Simulation summary

r²SCAN+rVV10 predicts that orthorhombic S4Te2W3 (Fmm2) has a volume of 21.0 Å³/atom.

r²SCAN+U gives Mn2TiO6 (P1) a volume of 10.2 Å³/atom.

r²SCAN+rVV10 gives orthorhombic AsBrCd2 (Pmc2_1) a volume of 29.6 Å³/atom.

DFT (r2SCAN) gives orthorhombic IrRhV2 (Amm2) a volume of 13.5 Å³/atom.

HSE06+D3 gives orthorhombic CH2 (Pnma) a volume of 7.3 Å³/atom.

r²SCAN+rVV10 gives trigonal LaNa2O2 (P-3m1) a volume of 20.3 Å³/atom.

DFT (r2SCAN) predicts that rhombohedral GeHo2Rh3 (R-3m) has a volume of 17.4 Å³/atom.

DFT (r2SCAN) gives SiPO3N (P1) a volume of 13.5 Å³/atom.

DFT (r2SCAN) predicts that tetragonal AgCu2Se4Ta (P-42m) has a volume of 25.0 Å³/atom.

r²SCAN+rVV10 predicts that cubic Li11NaP4 (Pm-3m) has a volume of 13.5 Å³/atom.

DFT (r2SCAN) gives cubic Au3Mg4Pd (Im-3m) a volume of 17.0 Å³/atom.

r²SCAN+U predicts that triclinic H2MoO4W (P-1) has a volume of 10.6 Å³/atom.